First-principles data

* Ge vacancy near the SiO2/Si0.75Ge0.25(001) interface (Si0.75Ge0.25 strained to Si), in the Si0.75Ge0.25, 2.1 Å away from interface 1, site bonded to 1 germanium and 3 silicon atoms: DFT-HSE06 (remark: one site in one model; a metastable level; a lower state of another sort isn't counted; this method missed its lab check) transition level above valence band of Si0.75Ge0.25 (-1/-2) 0.76 eV, transition level below conduction band of Si0.75Ge0.25 (-1/-2) 0.16 eV, transition level above valence band of amorphous SiO2 (-1/-2) 4.50 eV, transition level below conduction band of amorphous SiO2 (-1/-2) 2.97 eV
* V_Ge near the interface of a pseudomorphic Si0.75Ge0.25 epilayer on Si(001), d = 2.1 Å from interface 1 into Si0.75Ge0.25, NN: 4 Si: DFT-HSE06 (remark: one site in one model; a nearby site is lower; a lower state of another sort isn't counted; this method missed its lab check) transition level above valence band of Si0.75Ge0.25 (0/-1) 0.50 eV, transition level below conduction band of Si0.75Ge0.25 (0/-1) 0.42 eV, transition level above valence band of Si (0/-1) 0.76 eV, transition level below conduction band of Si (0/-1) 0.37 eV, transition level above valence band of Si0.75Ge0.25 (-1/-2) 0.52 eV, transition level below conduction band of Si0.75Ge0.25 (-1/-2) 0.39 eV
* vacant O site near the boundary between HfO2/SiO2 and a Si0.75Ge0.25(001) layer constrained to the in-plane Si lattice constant, 2.2 Å into the amorphous SiO2 from interface 1, the upper (001) face of Si0.75Ge0.25 against SiO2, at a site bonded to 2 Si: HISS (remark: one site in one model; one charge is only metastable; not converged with the cell's size; the same calculation in HSE06 missed its lab check) transition level above valence band of Si0.75Ge0.25 (+2/+1) -1.01 eV, transition level above valence band of Si0.75Ge0.25 (+1/0) -1.07 eV